Computed values

- Ag2CrGaO4 (C2/m): hybrid DFT (HSE06) computed band gap 2.50 eV